one Zr atom on free-standing monolayer h-BN with a four-atom hole (one N and its three neighbours) whose 6 rim atoms each carry one H was studied in r2SCAN+rVV10 (remark: not checked against measurements; assumes that the spin changes freely), where its barrier to pass through the sheet from where it lands equals 1.06 eV. Pb adatom on a free-standing InSe monolayer containing a single top-layer Se vacancy was studied in RPBE on r2SCAN+rVV10 geometries (remark: not checked against measurements; assumes that the spin changes freely), where its barrier to pass through the sheet from where it lands (from above) equals 1.48 eV and its barrier to pass through the sheet from where it lands (from below) equals 1.65 eV. one In atom on free-standing pristine graphene sheet under 2% biaxial tension was studied in RPBE on r2SCAN+rVV10 geometries (remark: not checked against measurements), where its barrier to pass through the sheet from where it lands equals 11.28 eV. Sr single atom + V_S(top) + V_S(bottom), nearest pair, in free-standing 1T-TiS2 monolayer was studied in rev-vdW-DF2 on r2SCAN+rVV10 geometries (remark: not checked against measurements; the empty opening is metastable), where its barrier to pass through the sheet from where it lands equals 1.75 eV. Within rev-vdW-DF2 on r2SCAN+rVV10 geometries, single Nb atom on unsupported 1H-phase WSe2 monolayer with a pore left by removing one W and its full shell of six Se (remark: not checked against measurements; the top is a crossing of two electronic states; the empty opening is metastable; leaving the opening costs more) is found to have a barrier to pass through the sheet from where it lands of 0.50 eV. Within rev-vdW-DF2 on r2SCAN+rVV10 geometries, one C atom on freestanding graphene with an SW defect (remark: r2SCAN+rVV10 missed the one such barrier measured; bonds of the sheet break open; a trap on the path costs more to leave; only between two bound sites, not for getting free; leaving the opening costs more; changing places with one of the sheet's atoms may be far easier; partly strain, at r2SCAN+rVV10's lattice constant) is found to have a barrier to pass through the sheet from where it lands of 0.37 eV. Within rev-vdW-DF2 on r2SCAN+rVV10 geometries, single lead adatom on suspended monolayer PtS2 (1T polytype) without defects (remark: not checked against measurements) is found to have a barrier to pass through the sheet from where it lands of 3.44 eV. Within RPBE on r2SCAN+rVV10 geometries, one Cs atom on free-standing monolayer 1H-WSe2 with two neighbouring Se vacancies in the upper face (remark: not checked against measurements) is found to have a barrier to pass through the sheet from where it lands (from above) of 10.19 eV and a barrier to pass through the sheet from where it lands (from below) of 9.83 eV. one Nb atom on a free-standing 1H-MoTe2 sheet with an O impurity on one Te site of the upper surface was studied in HSE06+rVV10 on r2SCAN+rVV10 geometries (remark: not checked against measurements; the top is a crossing of two electronic states; a trap on the path costs more to leave; from below, a trap on the path costs more to leave; assumes that the spin changes freely), where its barrier to pass through the sheet from where it lands (from above) equals 1.84 eV and its barrier to pass through the sheet from where it lands (from below) equals 0.27 eV. Within r2SCAN+rVV10, single Cd atom on free-standing monolayer 1H-MoTe2 with a single Mo vacancy (remark: not checked against measurements; a trap on the path costs more to leave; assumes that the spin changes freely) is found to have a barrier to pass through the sheet from where it lands of 0.34 eV. single Sr atom on S-deficient freestanding monolayer 1H-WS2, two neighbouring S atoms removed from the top surface was studied in r2SCAN+rVV10 (remark: not checked against measurements), where its barrier to pass through the sheet from where it lands (from above) equals 9.01 eV and its barrier to pass through the sheet from where it lands (from below) equals 9.27 eV. a lone F atom on free-standing monolayer h-BN with one B vacancy whose 3 bordering atoms are exchanged for O was studied in HSE06-D3(BJ) on r2SCAN+rVV10 geometries (remark: r2SCAN+rVV10 missed the one such barrier measured; bonds of the sheet break open; partly strain, at r2SCAN+rVV10's lattice constant), where its barrier to pass through the sheet from where it lands equals 1.55 eV, its energy relative to the free atom (at the transition state for passing through) equals 0.32 eV, its energy relative to ½ F2 (at the transition state for passing through) equals 1.08 eV and its energy relative to an adatom on the pristine sheet (at the transition state for passing through) equals 1.41 eV.